DFT (r2SCAN) gives Ag₂CuPO₄ [P1] a highest hole effective mass in any crystal direction of 7.31 m_0, an energy separation to the next band at the valence band maximum of 0.76 eV, a minimum energy spacing between the highest and second-highest valence bands near the band edge of 0.51 eV and an absolute VBM offset between spin channels of 0.00 eV.